a monoclinic Al4InPAs4(010) slab in Cm (t_film = 4.0 Å) was studied in HSE06, where its ionization potential (IP) equals 6.09 eV.
Within r²SCAN, an orthorhombic cobalt tellurite(100) slab in Pnma (t_film = 12.0 Å) (remark: not the ground state) is found to have an ionization potential (IP) of 6.00 eV.
A neutral S vacancy (V_S) in a sheet of GaSF (supercell size: 48 atoms) was studied in WC (remark: doubtful), where its ionization potential (IP) equals 6.47 eV.
a tetragonal Si7C(100) slab in I-42m (t_film = 5.2 Å) was studied in LDA, where its ionization potential (IP) equals 4.53 eV.
an orthorhombic Sn2OFBr(110) slab in Cmme (t_film = 10.3 Å) was studied in PBEsol, where its ionization potential (IP) equals 5.31 eV.
a monoclinic AlAuS2(110) slab in P2/c (t_film = 9.4 Å) was studied in r²SCAN+D4, where its ionization potential (IP) equals 6.00 eV.
a rhombohedral In2Cd2O5(11-20) slab in R3m (t_film = 7.1 Å) was studied in LDA, where its ionization potential (IP) equals 6.08 eV.
A sheet of monoclinic PtSn2S6 in C2/m (1L) was studied in r²SCAN+D3(BJ), where its ionization potential (IP) equals 6.63 eV.
The (101) surface of Cs2TeCl4I2 in I4/mmm (6.3 Å film) was studied in HSE06, where its ionization potential (IP) equals 6.30 eV.
The (100) surface of K2CaSn2S4 in C2/m (6.5 Å film) was studied in TM, where its ionization potential (IP) equals 4.14 eV.
Within HSE06@PBE, a monoclinic lead sulfite(010) slab in P21/m (t_film = 5.3 Å) is found to have an ionization potential (IP) of 6.93 eV.
Within r²SCAN, a rhombohedral PdBa2Se(11-20) slab in R-3m (t_film = 9.1 Å) is found to have an ionization potential (IP) of 3.29 eV.
a monoclinic InAgMgSe3(010) slab in Cm (t_film = 8.5 Å) was studied in r²SCAN, where its ionization potential (IP) equals 5.96 eV.
The (11-20) surface of Ca2NBr in R-3m (7.3 Å film) was studied in HSE06@PBE, where its ionization potential (IP) equals 3.76 eV.
Within LDA, a rhombohedral Zn2Cd2S3Se(11-20) slab in R3m (t_film = 6.0 Å) is found to have an ionization potential (IP) of 5.93 eV.
Within HSE06, a rhombohedral CdPb4STe4(11-20) slab in R-3m (t_film = 4.4 Å) is found to have an ionization potential (IP) of 5.26 eV.
a hexagonal Fr3OI(10-10) slab in P63/mmc (t_film = 21.1 Å) was studied in TM, where its ionization potential (IP) equals 3.17 eV.
A sheet of SnTiS3Se was studied in PBEsol (remark: doubtful), where its ionization potential (IP) equals 5.93 eV.
a monoclinic ordered In0.5Al0.5S(110) slab in C2/m (t_film = 5.1 Å) was studied in r²SCAN, where its ionization potential (IP) equals 5.64 eV.
Within r²SCAN, a trigonal Zn3HgS3Te(11-20) slab in P3m1 (t_film = 6.0 Å) is found to have an ionization potential (IP) of 5.87 eV.
Within PBEsol, an orthorhombic YBaNO(100) slab in Pca21 (t_film = 10.7 Å) is found to have an ionization potential (IP) of 2.67 eV.
Within HSE06, a (101) film of calcium chloride (roughly 14 Å in thickness, outermost Cl sites occupied by I) is found to have an ionization potential (IP) of 7.12 eV.
The (10-10) surface of Al3As2Sb in P63mc (7.1 Å film) was studied in r²SCAN+rVV10, where its ionization potential (IP) equals 5.06 eV.
a monoclinic IrCs4O4(010) slab in C2/m (t_film = 13.3 Å) was studied in PBEsol, where its ionization potential (IP) equals 2.73 eV.
Within BEEF-vdW, a tetragonal PtTl2Cl5Br(100) slab in I4mm (t_film = 13.8 Å) is found to have an ionization potential (IP) of 7.14 eV.
a monoclinic Al3GaN2P2(010) slab in Cm (t_film = 8.6 Å) was studied in LDA, where its ionization potential (IP) equals 5.09 eV.
Within r²SCAN, a cubic cadmium oxide(001) slab in Fm-3m (t_film = 7.1 Å) is found to have an ionization potential (IP) of 5.00 eV.
Within HSE06, a monoclinic Al4InAs3Sb2(100) slab in C2 (t_film = 4.7 Å) is found to have an ionization potential (IP) of 5.03 eV.
Within HSE12s, a monoclinic alumina(010) slab in P21/c (t_film = 18.0 Å) is found to have an ionization potential (IP) of 8.71 eV.
Within PBEsol, a monoclinic strontium metavanadate(010) slab in C2/m (t_film = 7.3 Å) is found to have an ionization potential (IP) of 6.44 eV.
Within HSE06, a sheet of Sn2SSe3 in P2/m (1 layer) (remark: doubtful) is found to have an ionization potential (IP) of 6.69 eV.
an orthorhombic K3F2Br(100) slab in Immm (t_film = 4.3 Å) was studied in r²SCAN, where its ionization potential (IP) equals 5.53 eV.